Computed values

Within optB88-vdW//rev-vdW-DF2, SiH* on W(110) (periodic surface cell of 1.14 square nanometres) is found to have a mean formation energy per adsorbate at 14.1 per nm², against SiH4(g) and H2(g) of -0.89 eV.
layer of H adatoms on the (111) surface of Pt (periodic surface cell of 1.29 square nanometres) was studied in RPBE//rev-vdW-DF2, where its mean formation energy per adsorbate at 14.8 per nm², against H2(g) equals -0.21 eV, its mean formation energy per adsorbate at 17.1 per nm², against H2(g) equals -0.15 eV, its mean formation energy per adsorbate at 21.8 per nm², against H2(g) equals -0.08 eV and its mean formation energy per adsorbate at 23.3 per nm², against H2(g) equals -0.04 eV.
an adlayer of CHC on Rh(211) (1.07 nm² cell) was studied in r²SCAN+rVV10//rev-vdW-DF2 (remark: the slab's lower magnetic state isn't used), where its mean formation energy per adsorbate at 0.9 per nm², against CH4(g) and H2(g) equals 1.59 eV, its mean formation energy per adsorbate at 2.8 per nm², against CH4(g) and H2(g) equals 1.65 eV, its mean formation energy per adsorbate at 3.7 per nm², against CH4(g) and H2(g) equals 1.85 eV, its mean formation energy per adsorbate at 4.7 per nm², against CH4(g) and H2(g) equals 2.06 eV, its mean formation energy per adsorbate at 5.6 per nm², against CH4(g) and H2(g) equals 2.20 eV and its mean formation energy per adsorbate at 6.6 per nm², against CH4(g) and H2(g) equals 2.37 eV.
Within r²SCAN+rVV10//rev-vdW-DF2, a layer of adsorbed C2H5C5H4 on a Ru(10-11) slab (periodic surface cell of 1.59 square nanometres) (remark: not checked against measurements) is found to have a mean formation energy per adsorbate at 0.6 per nm², against CH4(g) and H2(g) of 4.79 eV, a mean formation energy per adsorbate at 1.3 per nm², against CH4(g) and H2(g) of 4.91 eV, a mean formation energy per adsorbate at 1.9 per nm², against CH4(g) and H2(g) of 5.04 eV, a mean formation energy per adsorbate at 2.5 per nm², against CH4(g) and H2(g) of 5.11 eV, a mean formation energy per adsorbate at 3.2 per nm², against CH4(g) and H2(g) of 5.56 eV and a mean formation energy per adsorbate at 3.8 per nm², against CH4(g) and H2(g) of 5.90 eV.
Within r²SCAN+rVV10//rev-vdW-DF2, an adlayer of SiH3 on the Si-terminated (111) surface of C54 TiSi2 (periodic surface cell of 1.36 square nanometres) (remark: not checked against measurements; the surface itself rearranges; lies above a mixture of thinner and denser layers in rev-vdW-DF2) is found to have a mean formation energy per adsorbate at 7.3 per nm², against SiH4(g) and H2(g) of -0.29 eV.
Within r²SCAN+rVV10//rev-vdW-DF2, Si-terminated NiSi2(111) with an adlayer of OH (periodic surface cell of 1.15 square nanometres) (remark: not checked against measurements; the surface itself rearranges) is found to have a mean formation energy per adsorbate at 9.5 per nm², against H2O(g) and H2(g) of -1.14 eV and a mean formation energy per adsorbate at 11.3 per nm², against H2O(g) and H2(g) of -1.12 eV.
an adlayer of dmap on Ni(111) (0.85 nm² cell, dmap: 1-dimethylamino-2-propoxide) was studied in rev-vdW-DF2 (remark: not checked against measurements), where its E_form per adsorbate (average), coverage 1.2 nm⁻², gas-phase references CH4, H2O, NH3 and H2 equals 3.11 eV, its E_form per adsorbate (average), coverage 2.4 nm⁻², gas-phase references CH4, H2O, NH3 and H2 equals 3.53 eV, its E_form per adsorbate (average), coverage 3.5 nm⁻², gas-phase references CH4, H2O, NH3 and H2 equals 3.90 eV and its E_form per adsorbate (average), coverage 4.7 nm⁻², gas-phase references CH4, H2O, NH3 and H2 equals 4.21 eV.
Mo5Si3(110)-Si surface carrying an atomic O adlayer (periodic surface cell of 1.01 square nanometres) was studied in rev-vdW-DF2 (remark: not checked against measurements; the surface itself rearranges), where its mean formation energy per adsorbate at 19.9 per nm², against O2(g) equals -3.39 eV.
a Cp adlayer on Al-terminated Al3Ti(110) (periodic surface cell of 1.4 square nanometres) was studied in rev-vdW-DF2 (remark: not checked against measurements; the surface itself rearranges), where its mean formation energy per adsorbate at 5.7 per nm², against CH4(g) and H2(g) equals 6.11 eV.
Within RPBE//rev-vdW-DF2, SiF* on Ir(211) (periodic surface cell of 1.09 square nanometres) (remark: at best metastable in rev-vdW-DF2; a forced packing, past saturation) is found to have an average formation energy ΔE_form per adsorbed species at 12.8 adsorbates/nm², with gaseous HF, SiH4 and H2 as references of -1.93 eV.
Within rev-vdW-DF2, atomic Ir adsorbed on Si-terminated IrSi(011) (axes b < a < c) (periodic surface cell of 1.57 square nanometres) (remark: not checked against measurements) is found to have a mean formation energy per adsorbate at 0.6 per nm², against Ir(s) of 1.20 eV, a mean formation energy per adsorbate at 17.8 per nm², against Ir(s) of 0.50 eV and a mean formation energy per adsorbate at 19.1 per nm², against Ir(s) of 0.51 eV.
an adlayer of OH on Si-terminated PtSi(011) (axes b < a < c) (1.58 nm² cell) was studied in r²SCAN+rVV10//rev-vdW-DF2 (remark: not checked against measurements), where its mean formation energy per adsorbate at 0.6 per nm², against H2O(g) and H2(g) equals -1.70 eV and its mean formation energy per adsorbate at 5.1 per nm², against H2O(g) and H2(g) equals -1.77 eV.
layer of Br adatoms on the (111) surface of Al3Sc with mixed Al-Sc termination (periodic surface cell of 1.16 square nanometres) was studied in optB88-vdW//rev-vdW-DF2 (remark: not checked against measurements), where its mean formation energy per adsorbate at 0.9 per nm², against Br2(g) equals -2.34 eV, its mean formation energy per adsorbate at 1.7 per nm², against Br2(g) equals -2.35 eV, its mean formation energy per adsorbate at 3.4 per nm², against Br2(g) equals -2.30 eV, its mean formation energy per adsorbate at 4.3 per nm², against Br2(g) equals -2.26 eV, its mean formation energy per adsorbate at 5.2 per nm², against Br2(g) equals -2.24 eV and its mean formation energy per adsorbate at 6.0 per nm², against Br2(g) equals -2.19 eV.
Within optB88-vdW//rev-vdW-DF2, Si-terminated Mo3Si(110) with an adlayer of SiF (periodic surface cell of 1.35 square nanometres) (remark: not checked against measurements) is found to have an average formation energy ΔE_form per adsorbed species at 0.7 adsorbates/nm², with gaseous HF, SiH4 and H2 as references of -1.63 eV, an average formation energy ΔE_form per adsorbed species at 3.0 adsorbates/nm², with gaseous HF, SiH4 and H2 as references of -1.71 eV, an average formation energy ΔE_form per adsorbed species at 5.9 adsorbates/nm², with gaseous HF, SiH4 and H2 as references of -1.59 eV, an average formation energy ΔE_form per adsorbed species at 8.9 adsorbates/nm², with gaseous HF, SiH4 and H2 as references of -1.49 eV and an average formation energy ΔE_form per adsorbed species at 11.8 adsorbates/nm², with gaseous HF, SiH4 and H2 as references of -1.32 eV.
Within optB88-vdW//rev-vdW-DF2, Co/Co(0001) (periodic surface cell of 0.85 square nanometres) (remark: not checked against measurements; lies above a mixture of thinner and denser layers in rev-vdW-DF2) is found to have a mean formation energy per adsorbate at 4.7 per nm², against Co(s) of 0.70 eV, a mean formation energy per adsorbate at 7.1 per nm², against Co(s) of 0.57 eV, a mean formation energy per adsorbate at 9.4 per nm², against Co(s) of 0.44 eV, a mean formation energy per adsorbate at 11.8 per nm², against Co(s) of 0.38 eV, a mean formation energy per adsorbate at 14.1 per nm², against Co(s) of 0.26 eV and a mean formation energy per adsorbate at 16.5 per nm², against Co(s) of 0.16 eV.
Within optB88-vdW//rev-vdW-DF2, CH2CHCH2 overlayer on CoSi2(110) with both Co and Si exposed (periodic surface cell of 1.21 square nanometres) (remark: not checked against measurements; lies above a mixture of thinner and denser layers in rev-vdW-DF2) is found to have a mean formation energy per adsorbate at 4.1 per nm², against CH4(g) and H2(g) of 2.52 eV and a mean formation energy per adsorbate at 5.8 per nm², against CH4(g) and H2(g) of 2.89 eV.
Within rev-vdW-DF2, SiCl-covered Si-terminated ZrSi2(021) (c < a < b setting) (periodic surface cell of 0.92 square nanometres) (remark: not checked against measurements; lies above a mixture of thinner and denser layers in rev-vdW-DF2) is found to have an average formation energy ΔE_form per adsorbed species at 4.4 adsorbates/nm², with gaseous SiH4, HCl and H2 as references of -1.35 eV.
Within optB88-vdW//rev-vdW-DF2, an adlayer of NH on Si-terminated hexagonal MoSi2(10-11) (1.07 nm² cell) (remark: not checked against measurements; the surface itself rearranges; at best metastable in rev-vdW-DF2) is found to have a mean formation energy per adsorbate at 18.7 per nm², against NH3(g) and H2(g) of -0.26 eV.
I-covered θ-CuAl2(001) surface with Al termination (atomic I adlayer) (periodic surface cell of 1.46 square nanometres) was studied in RPBE//rev-vdW-DF2 (remark: not checked against measurements), where its mean formation energy per adsorbate at 6.2 per nm², against I2(g) equals -1.21 eV and its mean formation energy per adsorbate at 6.8 per nm², against I2(g) equals -1.04 eV.
an overlayer of CN on Si-terminated MnP-type RhSi(011) (axes b < a < c) (periodic surface cell of 1.58 square nanometres) was studied in r²SCAN+rVV10//rev-vdW-DF2 (remark: not checked against measurements; the surface itself rearranges; at best metastable in rev-vdW-DF2), where its average formation energy ΔE_form per adsorbed species at 11.4 adsorbates/nm², with gaseous CH4, NH3 and H2 as references equals 3.42 eV.
Within rev-vdW-DF2, RuAl(110) slab with Al/Ru termination and an adsorbed layer of Al atoms (periodic surface cell of 1.01 square nanometres) (remark: not checked against measurements) is found to have a mean formation energy per adsorbate at 11.8 per nm², against Al(s) of -0.76 eV and a mean formation energy per adsorbate at 15.8 per nm², against Al(s) of -0.59 eV.
Within RPBE//rev-vdW-DF2, layer of N adatoms on the (110) surface of CoAl with mixed Al-Co termination (periodic surface cell of 0.91 square nanometres) (remark: not checked against measurements) is found to have a mean formation energy per adsorbate at 1.1 per nm², against N2(g) of -0.19 eV.
layer of O adatoms on the (100) surface of HfN with mixed Hf-N termination (periodic surface cell of 1.03 square nanometres) was studied in RPBE//rev-vdW-DF2 (remark: not checked against measurements; the program warned about an electronic state), where its mean formation energy per adsorbate at 1.0 per nm², against O2(g) equals -3.21 eV.
Within optB88-vdW//rev-vdW-DF2, an adlayer of atomic H on N/Ti-terminated TiN(100) (1.07 nm² cell) (remark: not checked against measurements; at best metastable in rev-vdW-DF2) is found to have a mean formation energy per adsorbate at 13.0 per nm², against H2(g) of 0.41 eV, a mean formation energy per adsorbate at 20.5 per nm², against H2(g) of 0.50 eV and a mean formation energy per adsorbate at 22.4 per nm², against H2(g) of 0.50 eV.
the NH2 adsorbate layer on the mixed Ni–Si termination of NiSi(010) (axis convention b < a < c) (periodic surface cell of 1.16 square nanometres) was studied in optB88-vdW//rev-vdW-DF2 (remark: not checked against measurements; the surface itself rearranges; at best metastable in rev-vdW-DF2; lies above a mixture of thinner and denser layers in rev-vdW-DF2), where its mean formation energy per adsorbate at 10.4 per nm², against NH3(g) and H2(g) equals -0.48 eV.
Si-terminated NbSi2(10-12) with an adlayer of OH (periodic surface cell of 1.53 square nanometres) was studied in r²SCAN+rVV10//rev-vdW-DF2 (remark: not checked against measurements; the surface itself rearranges), where its mean formation energy per adsorbate at 7.8 per nm², against H2O(g) and H2(g) equals -1.18 eV, its mean formation energy per adsorbate at 9.8 per nm², against H2O(g) and H2(g) equals -1.19 eV, its mean formation energy per adsorbate at 11.7 per nm², against H2O(g) and H2(g) equals -1.15 eV and its mean formation energy per adsorbate at 13.7 per nm², against H2O(g) and H2(g) equals -1.14 eV.
layer of H adatoms on the (110) surface of RhAl with mixed Al-Rh termination (periodic surface cell of 1.01 square nanometres) was studied in r²SCAN+rVV10//rev-vdW-DF2 (remark: not checked against measurements), where its mean formation energy per adsorbate at 15.8 per nm², against H2(g) equals -0.37 eV, its mean formation energy per adsorbate at 17.8 per nm², against H2(g) equals -0.27 eV, its mean formation energy per adsorbate at 21.8 per nm², against H2(g) equals -0.12 eV and its mean formation energy per adsorbate at 23.7 per nm², against H2(g) equals -0.07 eV.
Within r²SCAN+rVV10//rev-vdW-DF2, Al-terminated Al3Ta(110) with an adlayer of OH (periodic surface cell of 1.4 square nanometres) (remark: not checked against measurements; the surface itself rearranges; lies above a mixture of thinner and denser layers in rev-vdW-DF2) is found to have a mean formation energy per adsorbate at 6.5 per nm², against H2O(g) and H2(g) of -1.52 eV, a mean formation energy per adsorbate at 8.6 per nm², against H2O(g) and H2(g) of -1.49 eV, a mean formation energy per adsorbate at 10.8 per nm², against H2O(g) and H2(g) of -1.51 eV and a mean formation energy per adsorbate at 15.1 per nm², against H2O(g) and H2(g) of -1.36 eV.
Within optB88-vdW//rev-vdW-DF2, an adlayer of OH on Al/Ni-terminated NiAl(110) (0.94 nm² cell) (remark: not checked against measurements; the surface itself rearranges) is found to have a mean formation energy per adsorbate at 12.8 per nm², against H2O(g) and H2(g) of -1.07 eV and a mean formation energy per adsorbate at 14.9 per nm², against H2O(g) and H2(g) of -1.03 eV.
an adlayer of iPr-amd on Co/Si-terminated CoSi(100) (1.56 nm² cell, iPr-amd: N,N'-diisopropylacetamidinate) was studied in optB88-vdW//rev-vdW-DF2 (remark: not checked against measurements), where its average formation energy ΔE_form per adsorbed species at 0.6 adsorbates/nm², with gaseous CH4, NH3 and H2 as references equals 4.46 eV, its average formation energy ΔE_form per adsorbed species at 1.3 adsorbates/nm², with gaseous CH4, NH3 and H2 as references equals 4.41 eV and its average formation energy ΔE_form per adsorbed species at 1.9 adsorbates/nm², with gaseous CH4, NH3 and H2 as references equals 4.72 eV.
Within optB88-vdW//rev-vdW-DF2, an adlayer of atomic Sc on Sc/Si-terminated ScSi(010) (axes c < a < b) (periodic surface cell of 1.16 square nanometres) (remark: not checked against measurements; lies above a mixture of thinner and denser layers in rev-vdW-DF2; the program warned about an electronic state) is found to have a mean formation energy per adsorbate at 5.2 per nm², against Sc(s) of 0.45 eV and a mean formation energy per adsorbate at 7.7 per nm², against Sc(s) of 0.29 eV.
SiH* on Mo(321) (periodic surface cell of 1.11 square nanometres) was studied in optB88-vdW//rev-vdW-DF2, where its mean formation energy per adsorbate at 11.7 per nm², against SiH4(g) and H2(g) equals -1.20 eV and its mean formation energy per adsorbate at 12.6 per nm², against SiH4(g) and H2(g) equals -1.11 eV.